DFT results

We ran optB88-vdW//r2SCAN+rVV10 on the reaction [C4H12NSi]* + Ru(tmm)(CO)3 → [C4H12NSi]Ru(tmm)(CO)2* + CO (Ru(tmm)(CO)3 = tricarbonyl(trimethylenemethane)ruthenium) at a full inhibitor layer of bis(dimethylamino)dimethylsilane (bound by SiMe2(NMe2)2 + H* → SiC4H12N* + C2H7N; 2.0 per nm²) on amorphous MoO3 with 4.1 OH per nm² (a model of molybdenum's native oxide) (1.46 nm² cell) (remark: not checked against measurements; an unconfirmed saddle; one patch of a glass that a learned potential made) and found that its energy of the transition state with respect to the separated reactants is 0.99 eV and its energy barrier with respect to the adsorbed state is 1.75 eV.
We ran r2SCAN+rVV10 on H2 adsorbed on amorphous Al2O3 with an OH density of 7.2 per nm², holding the product of O-H* + MoO2Br2 → O-MoO2Br* + HBr (A = 1.11 nm² per cell) (remark: one patch of a glass that a learned potential made; the slab has a lower form) and found that its adsorption-induced dipole moment per cell, positive if its positive end points away from the surface is 0.01 e Å, its vibrational zero-point term in the adsorption energy is 0.07 eV and its ΔS_ads (harmonic, 250 °C, 1 bar) is -80 J/(mol K).
When the reaction AlCl3 → AlCl2* + Cl* at a full inhibitor layer of butanethiol (bound by BuSH → C4H9S* + ½ H2; 6.1 per nm²) on clean (110) facet of W (A = 1.48 nm² per cell) is calculated with rev-vdW-DF2//r2SCAN+rVV10 (remark: not checked against measurements; the inhibitors move aside, over an unknown barrier), the final-state energy with products adsorbed, relative to reactants at infinite separation is 0.43 eV.
When the reaction HfCl4 → HfCl3* + Cl* at a full inhibitor layer of butylamine (bound by BuNH2 → C4H10N* + ½ H2; 6.1 per nm²) on clean (111) facet of Cu (surface cell area 1.48 nm², p = 10 Pa) is calculated with transition-state theory on r2SCAN+rVV10 (remark: not checked against measurements; a product has no bond to the surface, and might desorb; an inhibitor lifts off the surface, over an unknown barrier; from a constrained structure, not a true saddle; includes a rearrangement of the surface; the inhibitors move aside, over an unknown barrier; the top may be a constrained point on the way into the layer; with estimated vibrations), the log₁₀ of the net reaction rate per surface site (s⁻¹) at 150 °C, side reactions ignored is -7.1, the log₁₀ of the net reaction rate per surface site (s⁻¹) at 250 °C, side reactions ignored is -5.8 and the log₁₀ of the net reaction rate per surface site (s⁻¹) at 350 °C, side reactions ignored is -5.0.
We ran transition-state theory on r2SCAN+rVV10 on the reaction [C6H5N]H* + ZrCp(NMe2)3 → [C6H5N]Zr(C5H5)(NMe2)2* + HNMe2 (ZrCp(NMe2)3 = (cyclopentadienyl)tris(dimethylamido)zirconium) at a full inhibitor layer of aniline (bound by aniline + OH* → C6H6N* + H2O; 4.2 per nm²) on amorphous HfO2 surface with an OH density of 6.7 nm⁻² (surface cell area 1.19 nm², p = 10 Pa) (remark: not checked against measurements; from a constrained structure, not a true saddle; one patch of a glass that a learned potential made; with estimated vibrations) and found that its log10 of the first-order pre-exponential factor for reaction of the adsorbed species in s⁻¹ at 250 °C is 9.7 and its log10 of the rate constant from the adsorbed state in s⁻¹ at 250 °C is -23.3.
We ran transition-state theory on rev-vdW-DF2//r2SCAN+rVV10 on the reaction Ru(tmm)(CO)3 → Ru(tmm)(CO)2* + CO* (Ru(tmm)(CO)3 = tricarbonyl(trimethylenemethane)ruthenium) at a full inhibitor layer of (tert-butyl)(dimethylamino)dimethylsilane (bound by SiMe2(tBu)(NMe2) → SiC8H20N* + ½ H2; 1.9 per nm²), less one molecule per cell, on clean (0001) facet of Ru (surface cell area 1.57 nm², p = 10 Pa) (remark: not checked against measurements; an unconfirmed saddle; with estimated vibrations) and found that its log₁₀ of the net reaction rate per surface site (s⁻¹) at 150 °C, side reactions ignored is 4.2, its log₁₀ of the net reaction rate per surface site (s⁻¹) at 250 °C, side reactions ignored is 4.2 and its log₁₀ of the net reaction rate per surface site (s⁻¹) at 350 °C, side reactions ignored is 4.1.
When MoCl5 adsorbed on hydroxylated wurtzite ZnO(0001), with 5.6 bridging OH per nm² (1.08 nm² cell, gas at 10 Pa) is calculated with transition-state theory on r2SCAN+rVV10 (remark: not checked against measurements; includes a rearrangement of the surface; the polar slab has an unscreened field), the log₁₀ of the equilibrium fractional surface coverage of the undissociated molecule at 250 °C, reactions excluded is 0.0.
We ran transition-state theory on optB88-vdW//r2SCAN+rVV10 on tetrakis(dimethylamido)hafnium adsorbed on a full inhibitor layer of bis(dimethylamino)dimethylsilane (bound by SiMe2(NMe2)2 + H* → SiC4H12N* + C2H7N; 1.9 per nm²), less one molecule per cell, on OH-terminated disordered RuO2 layer on Ru(0001) at 3.8 OH/nm², modelling native ruthenium oxide (surface cell area 1.57 nm², p = 10 Pa) (remark: not checked against measurements; its electronic state is in doubt; one patch of a glass that a learned potential made; with estimated vibrations) and found that its log₁₀ of the equilibrium fractional surface coverage of the undissociated molecule at 250 °C, reactions excluded is 0.0.
We ran rev-vdW-DF2//r2SCAN+rVV10 on the reaction [C6H5N]H* + CoCp(CO)2 → [C6H5N]Co(CO)2* + CpH (CoCp(CO)2 = dicarbonyl(cyclopentadienyl)cobalt) at a full inhibitor layer of aniline (bound by aniline → C6H6N* + ½ H2; 2.0 per nm²), less one molecule per cell, on clean (0001) facet of Co (A = 1.47 nm² per cell) (remark: not checked against measurements; a structure isn't fully relaxed; other bonds change too) and found that its reaction energy between isolated reactants and isolated products is -0.79 eV.
We ran transition-state theory on rev-vdW-DF2//r2SCAN+rVV10 on tricarbonyl(trimethylenemethane)ruthenium adsorbed on a full inhibitor layer of acetylacetone (enol) (bound by Hacac → C5H7O2* + ½ H2; 3.3 per nm²), less one molecule per cell, on clean (110) facet of Mo (surface cell area 1.54 nm², p = 10 Pa) (remark: not checked against measurements; it binds more strongly between the inhibitors; rates may be too high at low temperature; with estimated vibrations) and found that its log₁₀ of the equilibrium fractional surface coverage of the undissociated molecule at 250 °C, reactions excluded is -10.1.
We ran transition-state theory on rev-vdW-DF2//r2SCAN+rVV10 on the reaction N-H* + Ru(EtCp)2 → N-Ru(EtCp)* + EtCpH (Ru(EtCp)2 = bis(ethylcyclopentadienyl)ruthenium) on θ-phase TaN(0001) capped by one monolayer of NH in the next N positions (surface cell area 0.89 nm², p = 10 Pa) (remark: this method missed its lab check on sticking probabilities; a structure isn't fully relaxed; crowded by its periodic images; its electronic state is in doubt) and found that its Arrhenius parameter E_a for the rate constant from the adsorbed state at 250 °C is 3.23 eV, its log10 of the rate constant from the adsorbed state in s⁻¹ at 250 °C is -17.3, its log10 of the back-reaction rate constant in s⁻¹ at 250 °C is -2.0 and its base-10 logarithm of the reactive sticking coefficient, 250 °C is -27.3.
When bis(N,N'-diisopropylacetamidinato)cobalt adsorbed on a full inhibitor layer of (dimethylamino)trimethylsilane (bound by SiMe3(NMe2) + H* → SiC3H9* + C2H7N; 2.8 per nm²), less one molecule per cell, on amorphous SiO2 surface with an OH density of 4.1 nm⁻² (A = 1.45 nm² per cell) is calculated with transition-state theory on ωB97M-V//r2SCAN+rVV10 (remark: not checked against measurements; one patch of a glass that a learned potential made; the slab has a lower form; with estimated vibrations), the base-10 logarithm of the rate constant for desorption of the intact molecule in s⁻¹ at 150 °C is 10.2 and the base-10 logarithm of the rate constant for desorption of the intact molecule in s⁻¹ at 250 °C is 12.1.
We ran rev-vdW-DF2//r2SCAN+rVV10 on the reaction [C5H4N]* + Ru(tmm)(CO)3 → [C5H4N]Ru(tmm)(CO)2* + CO (Ru(tmm)(CO)3 = tricarbonyl(trimethylenemethane)ruthenium) at a full inhibitor layer of pyridine (bound by pyridine → C5H4N* + ½ H2; 4.2 per nm²) on clean (111) facet of Pt (A = 1.67 nm² per cell) (remark: not checked against measurements; a structure isn't fully relaxed; other bonds change too; the top may be a constrained point on the way into the layer) and found that its energy of the transition state with respect to the separated reactants is 2.55 eV.
We ran transition-state theory on r2SCAN+rVV10 on H2O adsorbed on a full inhibitor layer of aniline (bound by aniline → C6H6N* + H*; 4.5 per nm²) on bare C54-phase TiSi2(001) (A = 1.57 nm² per cell) (remark: this method missed its lab check on layers' densities and losses; the slab has a lower form) and found that its Arrhenius activation energy for molecular desorption (250 °C) is 0.83 eV, its log10 of the frequency factor for molecular desorption in s⁻¹ at 250 °C is 16.3, its base-10 logarithm of the rate constant for desorption of the intact molecule in s⁻¹ at 150 °C is 6.5, its base-10 logarithm of the rate constant for desorption of the intact molecule in s⁻¹ at 250 °C is 8.4, its base-10 logarithm of the rate constant for desorption of the intact molecule in s⁻¹ at 350 °C is 9.6 and its base-10 logarithm of the rate constant for desorption of the intact molecule in s⁻¹ at 450 °C is 10.5.
When H2O adsorbed on a full inhibitor layer of trimethoxy(propyl)silane (bound by Si(nPr)(OMe)3 + H* → SiC5H13O2* + CH4O; 2.0 per nm²) on OH-terminated a-WO3 (4.1 OH/nm²) as a model for tungsten native oxide (A = 1.46 nm² per cell) is calculated with rev-vdW-DF2//r2SCAN+rVV10 (remark: r2SCAN+rVV10 missed its lab check on layers' densities and losses; one patch of a glass that a learned potential made), the molecular adsorption energy, E(surface + molecule) − E(surface) − E(molecule) is -0.30 eV.
We ran transition-state theory on rev-vdW-DF2//r2SCAN+rVV10 on the reaction C4H9S* → C4H8 + SH* at a full inhibitor layer of butanethiol (bound by BuSH + OH* → C4H9S* + H2O; 5.7 per nm²) on OH-terminated wz-CoO(0001), 5.7 bridge-bonded OH per nm², a model for cobalt's native oxide (A = 1.40 nm² per cell) (remark: r2SCAN+rVV10 missed its lab check on layers' densities and losses; a lower path may exist; a structure isn't fully relaxed; this method nearly closes the oxide's gap) and found that its log₁₀ of the net reaction rate per surface site (s⁻¹) at 150 °C, side reactions ignored is -7.2, its log₁₀ of the net reaction rate per surface site (s⁻¹) at 250 °C, side reactions ignored is -3.2, its log₁₀ of the net reaction rate per surface site (s⁻¹) at 350 °C, side reactions ignored is -0.5 and its log₁₀ of the net reaction rate per surface site (s⁻¹) at 450 °C, side reactions ignored is 1.5.
When the reaction Ru(EtCp)(NC4H4) → C11H12NRu* + H* (by C-H scission, on the surface's metal atoms; Ru(EtCp)(NC4H4) = (ethylcyclopentadienyl)(pyrrolyl)ruthenium) at a full inhibitor layer of bis(dimethylamino)dimethylsilane (bound by SiMe2(NMe2)2 → SiC4H12N* + C2H6N*; 1.1 per nm²), less one molecule per cell, on bare TiN(100) slab (surface cell area 1.78 nm², p = 10 Pa) is calculated with transition-state theory on rev-vdW-DF2//r2SCAN+rVV10 (remark: not checked against measurements; its electronic state is in doubt; with estimated vibrations), the log₁₀ of the net reaction rate per surface site (s⁻¹) at 150 °C, side reactions ignored is -8.6, the log₁₀ of the net reaction rate per surface site (s⁻¹) at 250 °C, side reactions ignored is -4.5 and the log₁₀ of the net reaction rate per surface site (s⁻¹) at 350 °C, side reactions ignored is -1.7.
We ran transition-state theory on r2SCAN+rVV10 on the reaction [C4H9S]* + Ru(EtCp)2 → EtCp* + [C4H9S]Ru(EtCp) (Ru(EtCp)2 = bis(ethylcyclopentadienyl)ruthenium) at a full inhibitor layer of butanethiol (bound by BuSH + OH* → C4H9S* + H2O; 5.8 per nm²) on hydroxylated hexagonal La2O3(0001), with 10.0 OH per nm² (1.20 nm² cell, gas at 10 Pa) (remark: not checked against measurements; crowded by its periodic images; from a constrained structure, not a true saddle; the final products' energy is unknown; the slab has a lower form; the surface has many forms, and lower ones may exist; with estimated vibrations) and found that its log₁₀ of the net reaction rate per surface site (s⁻¹) at 150 °C, side reactions ignored is -120.9, its log₁₀ of the net reaction rate per surface site (s⁻¹) at 250 °C, side reactions ignored is -98.1 and its log₁₀ of the net reaction rate per surface site (s⁻¹) at 350 °C, side reactions ignored is -82.6.
When H2 adsorbed on β-Si3N4(0001) with 6.0 OH and 6.0 NH per nm², carrying the product of O-H* + Ru(acac)2(CO)2 → O-Ru(acac)(CO)2* + Hacac (A = 1.50 nm² per cell) is calculated with ωB97M-V//r2SCAN+rVV10 (remark: not checked against measurements; the precursor's own reaction is doubtful; the slab has a lower form), the molecular adsorption energy, E(surface + molecule) − E(surface) − E(molecule) is -0.40 eV.
We ran rev-vdW-DF2//r2SCAN+rVV10 on the reaction HfCp(NMe2)3 → Hf(C5H5)(NMe2)2* + NMe2* (HfCp(NMe2)3 = (cyclopentadienyl)tris(dimethylamido)hafnium) on bare TiC(100) (1.21 nm² cell) (remark: r2SCAN+rVV10 missed its lab check on barriers; a higher saddle may lie on the way; crowded by its periodic images; the saddle covers only part of the step; the saddle may be that of another motion) and found that its energy barrier with respect to the adsorbed state is 0.39 eV and its energy of the transition state with respect to the separated reactants is -0.96 eV.
We ran transition-state theory on r2SCAN+rVV10 (no better than guessing on published processes) on the initial uptake of MoCl5 with no inhibitor on bare Mo(110) versus amorphous Si2N2O with 1.7 NH2, 3.4 OH and 3.4 NH per nm² (precursor at 10 Pa) (remark: this method missed its lab check on sticking probabilities; first steps on ideal surfaces, not a film's selectivity; one patch of a glass that a learned potential made; the slab has a lower form; this approach missed its lab check on selectivity; uptake on Mo(110) may be too high) and found that its log10 of the uptake rate ratio of Mo(110) to Si2N2O at 250 °C is 0.0, its log10 of the uptake rate ratio of Mo(110) to Si2N2O at 400 °C is 0.0 and its log10 of the uptake rate ratio of Mo(110) to Si2N2O at 550 °C is 0.1.
We ran transition-state theory on r2SCAN+rVV10 on the reaction O-H* + Ru(dmbd)(CO)3 → O-Ru(CO)3(dmbd·H)* (Ru(dmbd)(CO)3 = tricarbonyl(2,3-dimethylbutadiene)ruthenium) on hydroxylated rutile SnO2(110), with 4.7 terminal OH and 4.7 bridging OH per nm² (surface cell area 1.29 nm², p = 10 Pa) (remark: this method missed its lab check on sticking probabilities; other bonds change too; sensitive to the slab's thickness; the saddle may be that of another motion; with estimated vibrations) and found that its Arrhenius parameter E_a for the rate constant from the adsorbed state at 250 °C is 1.13 eV, its log10 of the first-order pre-exponential factor for reaction of the adsorbed species in s⁻¹ at 250 °C is 11.9, its log10 of the rate constant from the adsorbed state in s⁻¹ at 250 °C is 1.0, its log10 of the back-reaction rate constant in s⁻¹ at 250 °C is 4.2 and its log10 of the one-way (forward) rate per site in s⁻¹ at 250 °C, with no reverse reaction is -7.2.
We ran rev-vdW-DF2//r2SCAN+rVV10 on HfCl4 adsorbed on a full inhibitor layer of aniline (bound by aniline → C6H6N* + ½ H2; 3.4 per nm²) on bare W-terminated WC(0001) (A = 0.88 nm² per cell) (remark: not checked against measurements; the layer has a lower form) and found that its molecular adsorption energy, E(surface + molecule) − E(surface) − E(molecule) is -0.80 eV.